First-principles data

Crystal & Symmetry & Case & Method & Remark & Result \\
\hline
TiTa2Si6 & C222 & -3% uniaxial strain along [010] & DFT-PBE & - & near-Fermi-level density of states (DOS, window half-width ≈ 0.2 eV) 0.235 states/eV per atom; energy difference ΔE with respect to the unstrained lattice 15.22 meV/atom; uniaxial stress (+ tensile, − compressive) -11.50 GPa \\
tetragonal Bi2 Ca1 Mn1 & I-4m2 & [100] axis strained by +4.5%, remaining dimensions unchanged & DFT-PBE & doubtful & near-Fermi-level density of states (DOS, window half-width ≈ 0.2 eV) 0.244 states/eV per atom \\
theta-Al2Cu & I4/mcm & at 9 GPa & DFT-PBEsol & - & near-Fermi-level density of states (DOS, window half-width ≈ 0.2 eV) 0.319 states/eV per atom; polarization-averaged intraband plasma energy 8.720 eV; bare in-plane plasma frequency ω_p,ab 8.512 eV; free-carrier plasma energy in the c direction 9.120 eV; (ρλ)_avg over directions 7.603 10⁻¹⁶ Ω m²; ρλ figure of merit for basal-plane transport 8.191 10⁻¹⁶ Ω m² \\
rhombohedral Ni1 Pd1 & R-3m & -1.5% axial strain in the [11-20] direction & DFT-PBEsol & - & near-Fermi-level density of states (DOS, window half-width ≈ 0.2 eV) 1.677 states/eV per atom; average v_F 2.800 10⁵ m/s; spin polarization near the Fermi level -78.18 %; highest spin moment of any atom 0.851 μ_B \\
TaNbC2 & R-3m & - & DFT-PBEsol & - & near-Fermi-level density of states (DOS, window half-width ≈ 0.2 eV) 0.334 states/eV per atom; average v_F 7.585 10⁵ m/s; ΔE (vs. P-3m1 phase) -1.98 meV/atom \\
tetragonal Ce1 Ge2 Pd2 & I4/mmm & P = 8 GPa & DFT-PBEsol & - & near-Fermi-level density of states (DOS, window half-width ≈ 0.2 eV) 1.343 states/eV per atom \\
HfZrNbN3 & Imm2 & - & DFT-PBE & - & near-Fermi-level density of states (DOS, window half-width ≈ 0.2 eV) 0.309 states/eV per atom \\
NiSi2 & Fm-3m & - & DFT-r2SCAN & - & near-Fermi-level density of states (DOS, window half-width ≈ 0.2 eV) 0.271 states/eV per atom; average v_F 6.653 10⁵ m/s \\
tetragonal Hf1 Se8 W1 & P422 & - & RPBE & - & near-Fermi-level density of states (DOS, window half-width ≈ 0.2 eV) 0.311 states/eV per atom \\
cubic In1 Sn3 & Fm-3m & -0.8% axial strain in the [111] direction & DFT (LDA) & - & near-Fermi-level density of states (DOS, window half-width ≈ 0.2 eV) 0.557 states/eV per atom \\
Ga2AlNAs2 & P3m1 & -1.5% biaxial strain in the (0001) plane & DFT-PBE & - & near-Fermi-level density of states (DOS, window half-width ≈ 0.2 eV) 0.105 states/eV per atom; energy difference ΔE with respect to the unstrained lattice 4.499 meV/atom; average in-plane normal stress (+ tensile, − compressive) -2.342 GPa \\
orthorhombic Mo2 Ta1 W3 & Amm2 & - & AM05 & - & near-Fermi-level density of states (DOS, window half-width ≈ 0.2 eV) 0.434 states/eV per atom \\
trigonal Pb3 Si5 & P3m1 & strained +4.5% in shear between [11-20] and [1-100] & SCAN & - & near-Fermi-level density of states (DOS, window half-width ≈ 0.2 eV) 0.243 states/eV per atom \\
trigonal titanium(IV) carbide & P3m1 & - & rVV10 & - & near-Fermi-level density of states (DOS, window half-width ≈ 0.2 eV) 0.510 states/eV per atom \\
cubic SrNbO3 & - & - & LAK & doubtful & near-Fermi-level density of states (DOS, window half-width ≈ 0.2 eV) 0.268 states/eV per atom \\
HfNbC2 & P4/mmm & - & DFT-r2SCAN & - & near-Fermi-level density of states (DOS, window half-width ≈ 0.2 eV) 0.283 states/eV per atom \\